First-principles data

formula & symmetry & case & theory & remark & result \\
\hline
bare β-Si3N4(0001) & - & C atom (in C5H5; bonded to H and 2 C, and to Si of the surface) of reacted MgCp2 (split into C5H5Mg (on N and Si) and C5H5 (on Si)), coverage 0.67 per nm² & r2SCAN+rVV10 & the surface is metastable, as it has a lower form; other products may be lower & C–H bond length 1.10 Å; shortest C–C bond length 1.49 Å; max. C-C bond distance 1.50 Å; carbon–silicon bond distance to the surface 1.92 Å; height relative to the topmost heavy atom of the surface before adsorption 1.5 Å \\
Hf(N(CH3)2)4(NH2) adsorbed on the hafnium/nitrogen-terminated (100) face of HfN & - & - & rev-vdW-DF2 & - & shortest Hf-N distance (adsorbate Hf, surface N) 2.29 Å; shortest hafnium-hafnium bond from adsorbate to surface 3.23 Å; shortest N-Hf distance (adsorbate N, surface Hf) 2.29 Å; maximum Hf–N bond distance in the adsorbate 2.44 Å; maximum C–N bond distance in the adsorbate 1.48 Å \\
OSG (SiCOH) with a Si-CH2-Si to Si-O-Si ratio of 1:3 (Si32C16O48H32 cell) & - & reaction Si-O + CH3OH → Si-OCH3 + H-O of one molecule with one Si-O bond, one bond selected for low ETS, r = 1.64 Å, θ(Si–O–Si) = 131°, nearest neighbors of attacked Si: 3 O and 1 C, of leaving O: 2 Si & transition-state theory on r2SCAN+rVV10 & not checked against measurements; the glass is a bond-switching model; the highest of 2 saddles; rough, as the saddle's unstable mode wasn't resolved; no tunnelling or back reaction & log10 of the pre-exponential factor in s⁻¹ at 900 °C, including the zero-point contribution 11.3 \\
6-atom antimony nucleus on the surface of monolayer MoTe2 & - & most favorable adsorption geometry found, cluster unreacted with the surface & r2SCAN+rVV10 & this method missed its lab check & Eb/n relative to isolated adatoms (positive = attractive) 1.97 eV; E_detach (one atom to an isolated adatom) 2.43 eV; average energy per atom needed to remove all atoms of the cluster from the surface to vacuum as free atoms 2.37 eV; energy cost of dividing into two surface-bound clusters with 4 and 2 atoms 1.38 eV; energy cost of dividing into two surface-bound clusters with 3 and 3 atoms 2.45 eV \\
monoclinic ZrO2 & - & nearest-neighbor Nb_Zr–F_O pair, charge +1, spin 1/2, on the O site with 3 Zr at a mean 2.09 Å, about C1 symmetry, nucleus: O with 1 Nb at 2.14 Å and 3 Zr at 2.16 to 2.28 Å, 2.14 Å from the atom with the most spin & HSE06 & - & ¹⁷O principal hyperfine coupling constant (smallest in magnitude) 3.35 MHz; principal component of A(¹⁷O) with the second-largest magnitude 5.39 MHz; largest-magnitude principal value of the ¹⁷O hyperfine tensor -8.75 MHz; core contribution to the ¹⁷O Fermi contact term 1.72 MHz \\
4H-SiC (P63mc) with Zn on 2.78% of the Si sites (1.3×10²¹ cm⁻³) & - & periodic array of neutral dopants, site beside 4 C (hexagonal), at the undoped r2SCAN lattice, site symmetry 3m, no spin-orbit coupling & HSE06 on r2SCAN geometries & not checked against measurements & calculated bandgap of the undoped material 3.137 eV \\
formation of [Cr(C2H3N3)2(H2O)4]³⁺ from [Cr(C2H3N3)(H2O)5]³⁺ and C2H3N3 in water with loss of H2O & - & ligand, in any protonation state: 1,2,4-triazole & r2SCAN-D4/SMD//B3LYP-D4 with no outer waters & the same calculation in ωB97M-V/SMD missed its lab check; the method's mean absolute error on like measurements is 10.1 log units & log10 K_assoc at T = 25 °C 4.0 \\
diamond cubic Si & Fd-3m & Al on Si's site next to a vacancy of Si, in its lowest form at each charge & HSE06 & it may have changed its form & E_f(strained) − E_f(unstrained) for q = +1 at EF = E_VBM, hydrostatic ΔV/V0 = -1.5% -149 meV; E_f(ε) − E_f(0) for charge state q = +1 with EF at the VBM, biaxial strain ε = -2% in the (001) plane, most favorable orientation -246 meV; E_f(ε) − E_f(0) for charge state q = +1 with EF at the VBM, biaxial strain ε = +2% in the (001) plane, most favorable orientation 165 meV; strain-induced shift in formation energy for the lowest-energy defect orientation, uniaxial stress along [110], -1% strain, q = +1, EF = E_VBM -5 meV \\